With r2SCAN meta-GGA, we obtain for SnNbF₆ (space group #12) a mean atoms-in-molecules (AIM) basin volume for Sn of 20.9 Å3, a mean atoms-in-molecules (AIM) basin volume for Nb of 10.7 Å3 and a mean atoms-in-molecules (AIM) basin volume for F of 17.3 Å3.

Calculations on NaBaScSi₂O₇ (space group #11) with r2SCAN meta-GGA yield a mean atoms-in-molecules (AIM) basin volume for Na of 9.5 Å3, a mean atoms-in-molecules (AIM) basin volume for Ba of 22.8 Å3, a mean atoms-in-molecules (AIM) basin volume for Sc of 8.3 Å3, a mean atoms-in-molecules (AIM) basin volume for Si of 2.8 Å3 and a mean atoms-in-molecules (AIM) basin volume for O of 16.1 Å3.

With r²SCAN+U, we obtain for Li₂ZnCoF₆ (space group #146) a mean atoms-in-molecules (AIM) basin volume for Li of 2.9 Å3, a mean atoms-in-molecules (AIM) basin volume for Zn of 8.6 Å3, a mean atoms-in-molecules (AIM) basin volume for Co of 9.2 Å3 and a mean atoms-in-molecules (AIM) basin volume for F of 13.2 Å3.

Calculations on Rb₆Sn₂S₇ (space group #19) with r²SCAN+rVV10 yield a mean atoms-in-molecules (AIM) basin volume for Rb of 29.2 Å3, a mean atoms-in-molecules (AIM) basin volume for Sn of 18.4 Å3 and a mean atoms-in-molecules (AIM) basin volume for S of 38.5 Å3.

Calculations on CrAu₆Al₂ (space group #69) with r2SCAN meta-GGA yield a mean atoms-in-molecules (AIM) basin volume for Cr of 10.7 Å3, a mean atoms-in-molecules (AIM) basin volume for Au of 20.8 Å3 and a mean atoms-in-molecules (AIM) basin volume for Al of 6.6 Å3.

Calculations on C₁₃H₉NO₂ (space group #4) with r²SCAN+rVV10 yield a mean atoms-in-molecules (AIM) basin volume for C of 9.9 Å3, a mean atoms-in-molecules (AIM) basin volume for H of 5.8 Å3, a mean atoms-in-molecules (AIM) basin volume for O of 15.8 Å3 and a mean atoms-in-molecules (AIM) basin volume for N of 16.5 Å3.

With r2SCAN meta-GGA, we obtain for SrNi₂Rh (space group #59) a mean atoms-in-molecules (AIM) basin volume for Sr of 20.4 Å3, a mean atoms-in-molecules (AIM) basin volume for Ni of 16.8 Å3 and a mean atoms-in-molecules (AIM) basin volume for Rh of 24.3 Å3.

With r2SCAN meta-GGA, we obtain for PaIrAl5 (space group P4/mmm) a mean atoms-in-molecules (AIM) basin volume for Pa of 23.1 Å3, a mean atoms-in-molecules (AIM) basin volume for Ir of 40.8 Å3 and a mean atoms-in-molecules (AIM) basin volume for Al of 12.8 Å3.

With r2SCAN meta-GGA, we obtain for SrMg₂Pt (space group #63) a mean atoms-in-molecules (AIM) basin volume for Sr of 22.0 Å3, a mean atoms-in-molecules (AIM) basin volume for Mg of 13.9 Å3 and a mean atoms-in-molecules (AIM) basin volume for Pt of 49.9 Å3.

Calculations on Rb₃YAc₂Se₆ (space group #12) with r²SCAN+rVV10 yield a mean atoms-in-molecules (AIM) basin volume for Rb of 29.3 Å3, a mean atoms-in-molecules (AIM) basin volume for Y of 15.9 Å3, a mean atoms-in-molecules (AIM) basin volume for Ac of 26.0 Å3 and a mean atoms-in-molecules (AIM) basin volume for Se of 42.0 Å3.

Calculations on Ca₂Ni₂Al₃ (space group #12) with r2SCAN meta-GGA yield a mean atoms-in-molecules (AIM) basin volume for Ca of 14.7 Å3, a mean atoms-in-molecules (AIM) basin volume for Ni of 27.4 Å3 and a mean atoms-in-molecules (AIM) basin volume for Al of 15.6 Å3.

With r²SCAN+U, we obtain for RaEu₂NiO₅ (space group #71) a mean atoms-in-molecules (AIM) basin volume for Ra of 25.9 Å3, a mean atoms-in-molecules (AIM) basin volume for Eu of 15.0 Å3, a mean atoms-in-molecules (AIM) basin volume for Ni of 8.7 Å3 and a mean atoms-in-molecules (AIM) basin volume for O of 13.2 Å3.

Calculations on Cs₂NaAlAs₂ (space group #72) with r²SCAN+rVV10 yield a mean atoms-in-molecules (AIM) basin volume for Cs of 38.9 Å3, a mean atoms-in-molecules (AIM) basin volume for Na of 9.8 Å3, a mean atoms-in-molecules (AIM) basin volume for Al of 8.2 Å3 and a mean atoms-in-molecules (AIM) basin volume for As of 43.4 Å3.

With r2SCAN meta-GGA, we obtain for Zr₂CoPt₃Si₄ (space group #115) a mean atoms-in-molecules (AIM) basin volume for Zr of 13.9 Å3, a mean atoms-in-molecules (AIM) basin volume for Co of 12.1 Å3, a mean atoms-in-molecules (AIM) basin volume for Pt of 23.5 Å3 and a mean atoms-in-molecules (AIM) basin volume for Si of 11.2 Å3.

Calculations on Pt₃I₈ (space group #92) with r²SCAN+rVV10 yield a mean atoms-in-molecules (AIM) basin volume for Pt of 20.2 Å3 and a mean atoms-in-molecules (AIM) basin volume for I of 38.0 Å3.

Calculations on PbSbO₂Cl (space group #63) with r2SCAN meta-GGA yield a mean atoms-in-molecules (AIM) basin volume for Pb of 21.6 Å3, a mean atoms-in-molecules (AIM) basin volume for Sb of 18.6 Å3, a mean atoms-in-molecules (AIM) basin volume for O of 13.3 Å3 and a mean atoms-in-molecules (AIM) basin volume for Cl of 28.0 Å3.